Simulation summary

## niobium aluminum nitride Nb3AlN2 in P6_3/mmc, hexagonal, -2% biaxial strain parallel to (0001)
hybrid DFT (HSE06) results
density of states within about 0.4 eV of the Fermi level: 0.519 states/eV per atom
energy relative to the unstrained cell: 10.67 meV/atom
mean in-plane stress, positive in tension: -0.676 GPa

## Hf3Pt5 in Pbam
MVS results
remark: doubtful: the average over energy may be far from the value at the Fermi level itself, and can even change the other way
density of states within about 0.4 eV of the Fermi level: 0.458 states/eV per atom

## Ni2SiSe4 in Fd-3m
PBEsol+SOC results
density of states within about 0.4 eV of the Fermi level: 0.623 states/eV per atom

## Ni3PtAg5 in Imm2, spins ferromagnetic
BEEF-vdW results
density of states within about 0.4 eV of the Fermi level: 0.910 states/eV per atom
spin polarisation near the Fermi level: -35.26 %
largest spin moment on one atom: 0.394 μB

## zirconium cobalt nickel silicide Zr4Co3NiSi4 in Pm, monoclinic, +2.25% shear, axes [010] and [001]
DFT (r2SCAN) results
density of states within about 0.4 eV of the Fermi level: 0.652 states/eV per atom
energy relative to the unstrained cell: 2.974 meV/atom
shear stress: 2.873 GPa

## intermetallic VCo3 in P6_3/mmc, hexagonal, -2% biaxial strain parallel to (10-10)
hybrid DFT (HSE06) results
density of states within about 0.4 eV of the Fermi level: 0.328 states/eV per atom
energy relative to the unstrained cell: 16.48 meV/atom
mean in-plane stress, positive in tension: -13.13 GPa

## yttrium lithium germanide Y3Li4Ge4 in Immm, orthorhombic
DFT (PBEsol) results
density of states within about 0.4 eV of the Fermi level: 0.246 states/eV per atom
shear modulus (Hill average): 52.30 GPa
Young's modulus (Hill average): 123.9 GPa
Poisson's ratio (Hill average): 0.185
longitudinal speed of sound in a polycrystal: 5.279 km/s
transverse speed of sound in a polycrystal: 3.282 km/s

## Ga2BN2Sb in P3m1, trigonal
r2SCAN+rVV10 results
density of states within about 0.4 eV of the Fermi level: 0.102 states/eV per atom

## Nb3VCr2Co2 in Cmmm
DFT (r2SCAN) results
density of states within about 0.4 eV of the Fermi level: 0.901 states/eV per atom
energy relative to the I4mm order: -29.92 meV/atom

## hafnium zirconium nitride HfZr6N7 in R-3m, rhombohedral, pressure: 9 GPa
DFT (r2SCAN) results
density of states within about 0.4 eV of the Fermi level: 0.311 states/eV per atom

## LiMnAsO in Pmma, orthorhombic
DFT (r2SCAN) results
density of states within about 0.4 eV of the Fermi level: 0.087 states/eV per atom
largest spin moment on one atom: 3.085 μB

## Ga6AlN3As4 in R3m, on the lattice of In6AlN3As4
DFT (PBEsol) results
density of states within about 0.4 eV of the Fermi level: 0.381 states/eV per atom

## FeSb2O6 in P312, trigonal
DFT (PBEsol) results
density of states within about 0.4 eV of the Fermi level: 0.317 states/eV per atom
spin polarisation near the Fermi level: -74.08 %
largest spin moment on one atom: 3.677 μB
energy relative to the P-31m order with 67% unlike pairs: -20.36 meV/atom

## TiFePb in Cmcm
v2-sregTM results
density of states within about 0.4 eV of the Fermi level: 1.000 states/eV per atom
largest spin moment on one atom: 1.668 μB

## padmaite (PdBiSe)
DFT (r2SCAN) results
density of states within about 0.4 eV of the Fermi level: 0.397 states/eV per atom

## AgGa6Sn in Cmmm, P4/mmm order
DFT (r2SCAN) results
density of states within about 0.4 eV of the Fermi level: 0.352 states/eV per atom